First-principles data

With GGA-PBEsol, we obtain for CuMoNbTi (F4̄3m) a density of states within about 0.2 eV of the Fermi level of 0.995 states/eV per atom, a mean Fermi velocity of 3.408 10⁵ m/s, a shear modulus (Hill average) of 51.30 GPa, a Young's modulus (Hill average) of 140.9 GPa, an elastic constant C11 of 228.3 GPa and an elastic constant C12 of 163.9 GPa. Calculations on Sn₂Ir₂Mg (P3̄m1) (-0.75% (112̄0) biaxial strain) with OFR2 yield a volume of 18.5 Å³/atom. Calculations on HfSc₂P₂ (Immm) with HSE yield a volume of 20.4 Å³/atom. Calculations on In₂RhAu (P4/mmm) with vdW-DF3-opt1 yield a density of states within about 0.2 eV of the Fermi level of 0.459 states/eV per atom and a mean Fermi velocity of 6.632 10⁵ m/s. Calculations on HgPb₃SeTe₃ (Amm2) with PET-MAD-S 1.6 (machine-learned potential) yield a volume of 34.4 Å³/atom. With GGA-PBEsol, we obtain for CeAg2In (Fm-3m) a formation energy of -0.25 eV/atom. Calculations on KLi2AsBr6 (R-3) with DFT-LDA yield a hole mass (harmonic mean over directions) of 2.511 m_e. With SCAN+rVV10, we obtain for Pt (Fm3̄m) (ε_[111] = +2%, uniaxial) a density of states within about 0.2 eV of the Fermi level of 1.579 states/eV per atom, a mean Fermi velocity of 4.733 10⁵ m/s, a Drude plasma energy (mean over directions) of 9.408 eV, a Drude plasma energy (in the basal plane) of 9.651 eV, a Drude plasma energy (along c) of 8.901 eV and a resistivity times mean free path, ρλ (mean over directions) of 3.514 10⁻¹⁶ Ω m². Experimentally, unstrained Pt (Fm-3m) has a plasma energy of 6.6 eV (300 K, infrared Drude fit). Experimentally, unstrained Pt (fcc, Fm-3m) has a plasma energy of 5.15 eV (optical).